Simulation summary

Formula  Case  Theory  Remark  Result
fluorinated monoclinic HfO2(-111), with 18.3 F per nm², after adding 6.1 HF per nm²  one impact of a neutral 50 eV Ar atom, incident along the normal, on a line that passes 1.12 Å from H 2.2 Å below the top and 0.58 Å from O 2.9 Å below the top, slab at 0 K, depths below the host's highest atom, negative above it  r2SCAN molecular dynamics  the total energy wasn't well conserved; one trajectory, not a mean  net potential-energy increase ΔEp after 0.8 fs -0.01 eV; net potential-energy increase ΔEp after 5 fs 0.01 eV; net potential-energy increase ΔEp after 9.2 fs 0.06 eV; net potential-energy increase ΔEp after 13.4 fs 0.08 eV; net potential-energy increase ΔEp after 17.6 fs 0.04 eV; net potential-energy increase ΔEp after 21.8 fs 0.14 eV
initially bare Mo(110), then modified (added Br: 10.7 per nm²)  recoil ejection of Br from the surface, kick along the outward normal to the Br atom, which has 1 Br-Mo bond to the surface and is outermost, 0.84 nm² cell at 0 K, one trajectory after a recoil of 2.502 eV  r2SCAN molecular dynamics  the fragment may still share charge with the slab where its flight was stopped  net potential-energy increase ΔEp after 23.08 fs 0.26 eV; net potential-energy increase ΔEp after 43.15 fs 0.56 eV; net potential-energy increase ΔEp after 69.83 fs 0.85 eV; net potential-energy increase ΔEp after 100.22 fs 1.11 eV; net potential-energy increase ΔEp after 128.87 fs 1.37 eV; net potential-energy increase ΔEp after 164.87 fs 1.64 eV
α-quartz SiO₂(0001) with 9.7 geminal silanols per nm² after substituting F for 6.3 OH per nm²  one impact of a neutral 50 eV Ar atom, incident along the normal, aimed at a point 0.1 Å from the highest Si atom, on a line that passes 1.10 Å from F 0.1 Å above the top and 1.50 Å from O 0.4 Å below the top, slab at 0 K, depths below the host's highest atom, negative above it  r2SCAN molecular dynamics  one trajectory, not a mean  net potential-energy increase ΔEp after 27.9 fs 15.28 eV; net potential-energy increase ΔEp after 47 fs 23.10 eV; net potential-energy increase ΔEp after 68 fs 31.13 eV; net potential-energy increase ΔEp after 92 fs 29.83 eV; net potential-energy increase ΔEp after 141.5 fs 26.58 eV; net potential-energy increase ΔEp after 165.5 fs 26.76 eV
Si(100)-(2×1), with one H on each dimer atom  one impact of a neutral 5 eV H atom, incident along the normal, on a line that passes 1.92 Å from Si 1.2 Å below the top and 0.14 Å from Si 2.5 Å below the top, slab at 0 K, depths below the host's highest atom, negative above it  r2SCAN molecular dynamics  one trajectory, not a mean  net potential-energy increase ΔEp after 76.6 fs 0.50 eV
rearranged form of amorphous Si3N4 with NH2 and NH  one impact of a neutral 5 eV Cl atom, incident along the normal, aimed at a point 0.1 Å from the highest Si atom, on a line that passes 0.60 Å from H 0.7 Å above the top and 0.66 Å from N at the top, slab at 0 K, depths below the host's highest atom, negative above it  r2SCAN molecular dynamics  the total energy wasn't well conserved; one trajectory, not a mean; a learned potential made the glass  net potential-energy increase ΔEp after 1.3 fs -0.44 eV; net potential-energy increase ΔEp after 13.3 fs -0.53 eV; net potential-energy increase ΔEp after 25.3 fs 0.16 eV; net potential-energy increase ΔEp after 39.2 fs 0.42 eV; net potential-energy increase ΔEp after 58.4 fs 1.38 eV; net potential-energy increase ΔEp after 80.2 fs 2.10 eV